## cleavage of the Sc–O bond by HCl in water for the ScCl2(H2O)-OSc(OH)2(H2O) cluster model of Sc2O3, explicit solvation by 3 extra waters, 1 molar etchant in preassociated form, bond from metal to entering group formed first
r2SCAN-D4/SMD//B3LYP-D4 results
remark: this method missed its lab check; the change with temperature is unreliable; the metal has fewer neighbors than in many solids, so may react far more easily than its film; the metal may hold too few waters; ωB97M-V's barriers on metals are below measured ones; forms with a further bridge, which can be much lower, were left out
log₁₀(k_TST/s⁻¹) per bond (80 °C, [preassociated etchant] = 1 M): 5.1

## additional yttrium atom in an amorphous SiOCN matrix containing 11% hydrogen, q = +1, midgap Fermi level, mean over the most stable site in each supercell
HSE06 on r2SCAN geometries results
remark: not checked against measurements; the glass is a bond-switching model
E_sol (ref. free Y atom): -5.30 eV

## cubic GaAs, substitutional Re on the Ga site, minimum-energy configuration at every charge state
HSE06 results
remark: a doubtful electronic state
formation energy relative to the unstrained crystal at -1.5% hydrostatic volume strain, charge +1, Fermi energy at the valence band edge: 9 meV
formation energy relative to the unstrained crystal at +1.5% hydrostatic volume strain, charge +1, Fermi energy at the valence band edge: -7 meV
ΔE_form (-2% biaxial strain, (001) plane, q = +1, EF at VBM): 72 meV
ΔE_form (+2% biaxial strain, (001) plane, q = +1, EF at VBM): 114 meV
formation energy change ΔE_form at the VBM for defect charge +1 (uniaxial stress ∥ [110], -1% strain): 58 meV
formation energy change ΔE_form at the VBM for defect charge +1 (uniaxial stress ∥ [110], +1% strain): 33 meV

## near-interface Si_C centre for SiO2 on the polar faces of 4H-SiC, interface model 3, 0.7 Å deep in 4H-SiC from interface 1, SiO2 on the (0001) Si face, 4-fold Si-coordinated site
HSE06 results
remark: one site in one model; this method missed its lab check
(+2/0) charge transition level above the VBM of 4H-SiC: 0.04 eV
energy of the 4H-SiC CBM above the +2/0 transition level: 3.09 eV
(+2/0) charge transition level above the VBM of amorphous SiO2: 2.56 eV
EC − Et (+2/0, a-SiO2): 4.91 eV

## α-cristobalite SiO2(101) surface with 4.9 single silanol groups per nm², band of the O-H stretch of weakly hydrogen-bonded OH bonded to Si (the higher in wavenumber of 2 such; 2 modes per cell) at the reacting site before the step O-H* + Mo(NtBu)2(NMe2)2 → O-Mo(NtBu)2(NMe2)* + HNMe2, in-plane cell area of 1.6 nm²
rev-vdW-DF2 results
mean bond length ⟨r⟩ of the stretching bonds: 0.976 Å

## Ga1 In1 O4 Zn1 (No. 10), substitutional Li on the Zn site next to antisite Zn on the Ga sublattice, Ga and Zn ordered in rows, charge +1, spin 3/2, about C1 symmetry, nucleus: Ga with 5 O at 1.87 to 2.14 Å, 1.91 Å from the atom with the most spin
r2SCAN on HSE06 geometries results
remark: the isotropic part lacks core polarization; in a test radical the isotropic part was over 25% off the all-electron value
⁶⁹Ga isotropic hyperfine coupling: -26.9 MHz
anisotropic part (A∥ − a_iso)/2 of the ⁶⁹Ga hyperfine interaction: -0.46 MHz

## cubic Y2O3, substitutional Ca on the Y site next to substitutional Si on the Y site, charge +1, C1 symmetry, local vibrational mode: the 2nd highest of 4, mainly a stretch of O-Si
r2SCAN results
remark: its lab check passed, but had no case like this
²⁸Si→³⁰Si isotope shift of the harmonic frequency for the defect's Si atom: -9.6 1/cm
¹⁶O → ¹⁸O isotope shift of the harmonic frequency for an O atom 1.68 Å from the defect Si atom: -17.4 1/cm

## hydroxyl-terminated α-Al2O3(0001) (15.3 μ-OH/nm²), band of the O-H stretch of OH bonded to two Al (the lower in wavenumber of 2 such; one mode per cell) at the reacting site before the step O-H* + RuCp2 → O-Ru(C5H5)* + CpH, in-plane cell area of 1.4 nm²
rev-vdW-DF2 results
remark: such values missed their lab check in r2SCAN+rVV10
wave number (harmonic): 3672 1/cm